First-principles data

rev-vdW-DF2 gives NH2* → NH* + H*, Al/Cu-terminated η2-CuAl(001), axes b < c < a a transition-state N–H bond length for the bond being broken of 1.66 Å, a rigid-slab imaginary frequency at the first-order saddle point, given as a positive number of 1140 cm⁻¹, a net adsorbate charge at the transition state from Bader analysis of -1.49 e and a ZPE correction to Ea,fwd of -0.25 eV.

HSE06 hybrid DFT gives nickel on the boron site in Al7BN8 (space group No. 8) (alloy with ordered site occupancies) (remark: this method missed its lab check on levels) a zero-phonon line (ZPL) for electron capture at q = 0 of 3.44 eV, a relaxation energy for electron capture in charge state 0 of 0.72 eV, a mean phonon energy Eph for capture of an electron by the 0 charge state of 87 meV, a HR factor S, lower limit (e⁻ capture, charge state 0) of 8.2, a classical energy barrier to non-radiative electron capture by the defect in charge state 0 of 2.57 eV and an emission peak energy for radiative electron capture in charge state 0 of 2.72 eV.

r²SCAN ΔSCF predicts that an O atom (neighbours Ga at 1.86 Å (which has 4 O), Ga at 1.92 Å (3 O), Ga at 1.98 Å (5 O); 2.4 Å from the defect) at an O vacancy (charge 0; the missing O was bonded to 1 In and 2 Ga; nearest metals In at 1.4 Å, Ga at 1.5 Å, Ga at 2.5 Å, In at 3.4 Å and Ga at 3.6 Å) in amorphous In-Ga-O with In:Ga = 1:5 (remark: not checked against measurements; a learned potential made the glass) has an O 1s core-level shift (CLS) from the mean O binding energy in the pristine film of 0.09 eV.

PBEsol on r²SCAN geometries predicts that beryllium on the vanadium site in VN (space group No. 187) (Δμi ≤ 0 and vacancy E_f ≥ 0 as the only bounds on the rich limits, no limits from other compounds) (remark: not checked against measurements; a structure wasn't relaxed in its final electronic state) has a solution energy of Be under V-rich conditions, relative to bulk Be of 3.60 eV and a solution energy of Be under N-rich conditions, relative to bulk Be of 0.84 eV.

HSE06 hybrid DFT gives H interstitial in an amorphous In-Ga mixed oxide (In:Ga = 2:1 by moles of metal) (averaged across 6 hydroxyl sites whose O is coordinated to 1 In and 2 Ga) (remark: a learned potential made the glass; not checked against measurements) an Em,min for one proton hop to another O, q = +1 of 0.67 eV.

ωB97X-D3(BJ) predicts that the gas-phase silylation Hf(N(CH3)2)3Cp + SiH4 → Hf(N(CH3)2)3(SiH3) + CpH has a Hf–C interatomic distance for the bond that reacts in the first reactant of 2.51 Å, a Mayer bond order of the reacting Hf-C bond in the first reactant of 1.60, a Hf partial charge in the first reactant (Hirshfeld scheme) of 0.63 e, a R_H–Si (reacting bond in reactant 2) of 1.48 Å and a Mayer bond order of the reacting H-Si bond in the second reactant of 0.96.

r²SCAN with a full core hole gives an O atom (neighbours In at 2.12 Å (which has 5 O), In at 2.22 Å (6 O), In at 2.26 Å (6 O), In at 2.26 Å (6 O); 2.33 Å from the defect) at an O vacancy (charge +2; the missing O was bonded to 2 In and 1 Ga; nearest metals Ga at 2.3 Å, In at 2.5 Å, In at 2.5 Å, Ga at 2.6 Å and In at 2.9 Å) in amorphous In-Ga oxide (In:Ga = 3:1) (1 eV broadening, energy scale calibrated to ZnO's measured peak) (remark: such values missed their lab check; a learned potential made the glass) an oxygen K-edge XAS onset (0.25 Mb cross-section threshold) of 531.72 eV, a centre of gravity of the oxygen K-edge X-ray absorption spectrum over 528–548 eV of 538.08 eV, a 1st peak energy in O K-XANES (of 2 peaks) of 533.8 eV and an O K-edge absorption peak energy (2nd of 2 peaks) of 539.0 eV.

PBEsol ΔSCF on r²SCAN+rVV10 geometries predicts that a Si atom (in SiH3; bonded to 3 H, and to As of the surface) of the adsorbed product of the step SiH3(NiPr2) → SiH3* + NiPr2* on bare GaAs(110) (coverage 0.74 per nm²) (remark: its lab check passed, but had no case like this; the product may have lower forms) has a BE(Si 2p3/2) relative to E_vac of the surface prior to adsorption (single-line experimental calibration) of 105.34 eV.